{"formula": "VNbTiO6", "sg": "Cm", "xc": "r2SCAN meta-GGA", "remark": "the magnetic order is undecided", "net moment [μB per atom]": 0.22}
{"formula": "SnHfO4", "sg": "Pc", "xc": "r2SCAN meta-GGA", "net moment [μB per atom]": 0.00}
{"formula": "NaHg2InTe4", "sg": "I-4", "xc": "r2SCAN meta-GGA", "net moment [μB per atom]": 0.00}
{"formula": "Ba2Ta2O7", "sg": "Cmcm", "xc": "r2SCAN meta-GGA", "net moment [μB per atom]": 0.00}
{"formula": "Mo5GeB2", "sg": "I4/mcm", "xc": "r2SCAN meta-GGA", "net moment [μB per atom]": 0.00}
{"formula": "SnRuK2H6", "sg": "Fm-3m", "xc": "r2SCAN meta-GGA", "net moment [μB per atom]": 0.00}
{"formula": "AlMg2LiS4", "sg": "I-42m", "xc": "r2SCAN meta-GGA", "net moment [μB per atom]": 0.00}
{"formula": "Hf5NiBa6O18", "sg": "R-3m", "xc": "r2SCAN+rVV10", "net moment [μB per atom]": 0.00}
{"formula": "Pt2Li2As", "sg": "C2/c", "xc": "r2SCAN meta-GGA", "net moment [μB per atom]": 0.00}
{"formula": "Ta6YO12", "sg": "Imm2", "xc": "r2SCAN meta-GGA", "net moment [μB per atom]": 0.00}
{"formula": "BaLa2Si2S2", "sg": "R-3m", "xc": "r2SCAN meta-GGA", "net moment [μB per atom]": 0.00}
{"formula": "SnAl2Cu13S16", "sg": "I-42m", "xc": "r2SCAN meta-GGA", "net moment [μB per atom]": 0.00}
{"formula": "NaC4", "sg": "P-1", "xc": "r2SCAN+rVV10", "net moment [μB per atom]": 0.00}
{"formula": "Al3Li12Si4", "sg": "I-43d", "xc": "r2SCAN meta-GGA", "net moment [μB per atom]": 0.00}
{"formula": "Lu4Ba3O9", "sg": "R3", "xc": "r2SCAN meta-GGA", "net moment [μB per atom]": 0.00}
{"formula": "ZrMnKF7", "sg": "C2/m", "xc": "r2SCAN+U+rVV10", "remark": "the magnetic order is undecided", "net moment [μB per atom]": 0.00}
{"formula": "ZnCa4Si7", "sg": "P-6m2", "xc": "r2SCAN meta-GGA", "net moment [μB per atom]": 0.00}
{"formula": "Os3Ru5Mg8B32", "sg": "Pmm2", "xc": "r2SCAN+rVV10", "net moment [μB per atom]": 0.00}
{"formula": "InP2N4", "sg": "P-62m", "xc": "HSE06 hybrid DFT", "net moment [μB per atom]": 0.00}
{"formula": "VGaAgNa3O4", "sg": "R3m", "xc": "r2SCAN meta-GGA", "net moment [μB per atom]": 0.00}
{"formula": "ScSnS3", "sg": "R3", "xc": "r2SCAN+rVV10", "net moment [μB per atom]": 0.00}
{"formula": "SnBrF", "sg": "Pnma", "xc": "r2SCAN meta-GGA", "net moment [μB per atom]": 0.00}
{"formula": "Re4BiS8Br2", "sg": "P-1", "xc": "vdW-DF-cx", "net moment [μB per atom]": 0.00}
{"formula": "La2BaSe2F4", "sg": "I4/mmm", "xc": "r2SCAN meta-GGA", "net moment [μB per atom]": 0.00}
{"formula": "MoTiN2", "sg": "Pmmn", "xc": "DFT (PBEsol)", "net moment [μB per atom]": 0.00}
{"formula": "Cs7B12H12", "sg": "Pm-3", "xc": "r2SCAN meta-GGA", "remark": "the magnetic order is undecided", "net moment [μB per atom]": 0.04}
{"formula": "YB", "sg": "P63/mmc", "xc": "DFT-LDA", "net moment [μB per atom]": 0.00}
{"formula": "CdZnO2", "sg": "Pmn21", "xc": "r2SCAN meta-GGA", "net moment [μB per atom]": 0.00}
{"formula": "WNbLiO6", "sg": "R3", "xc": "r2SCAN meta-GGA", "net moment [μB per atom]": 0.00}
{"formula": "ZnCaBr4", "sg": "Pnma", "xc": "r2SCAN+rVV10", "net moment [μB per atom]": 0.00}
{"formula": "Al4PtNi3", "sg": "P4/mmm", "xc": "r2SCAN meta-GGA", "net moment [μB per atom]": 0.00}
{"formula": "ScSi3Te6", "sg": "R3", "xc": "r2SCAN+D4", "net moment [μB per atom]": 0.00}